Simulation summary

Hf6Ni8Be15 (Fm-3m); r2SCAN; formation energy: -0.42 eV per atom